First-principles data

hydrogen-terminated Si(001) 2×1 surface, loss peak (mostly the Ge-H stretch of GeH2 bonded to two Si) in the infrared difference spectrum (after less before, reacting groups only, field normal to the surface, 20 cm-1 line width) of the step H* + H* → H2(g) (with one atom from each of two neighbouring top atoms that aren't dimerised (GeH-H and GeH-H); each site atom also has an outer H), cell area 2.4 nm²
functional: r2SCAN+rVV10
remark: not checked against measurements; this method's intensities are noisy on Si and Ge, and weak ones by twofold or more; the product may have lower forms
infrared intensity lost (per cell, as that of one line of the same height): 20 km/mol

β-Si3N4(0001) with NH2 and NH coverages of 6.0 and 6.0 nm⁻², loss peak (mostly the bend of NH bonded to two Si) in the infrared difference spectrum (after less before, reacting groups only, field normal to the surface, 20 cm-1 line width) of the step N-H* + Hf(NEtMe)4 → N-Hf(NEtMe)3* + HNEtMe, cell area 1.5 nm²
functional: r2SCAN+rVV10
remark: not checked against measurements; the product may have lower forms
infrared intensity lost (per cell, as that of one line of the same height): 12 km/mol

a-SiO2 with 4.1 surface OH sites per nm², loss peak (mostly the O-H stretch of hydrogen-bonded OH bonded to Si) in the infrared difference spectrum (after less before, reacting groups only, field normal to the surface, 20 cm-1 line width) of the step O-H* + O-SiCl3* → (O)2SiCl2* + HCl (earlier: SiCl4 binds at O-H and loses Cl as HCl), cell area 1.5 nm²
functional: r2SCAN+rVV10
remark: not checked against measurements; one small patch, and a learned potential made the glass; the product may have lower forms
infrared intensity lost (per cell, as that of one line of the same height): 32 km/mol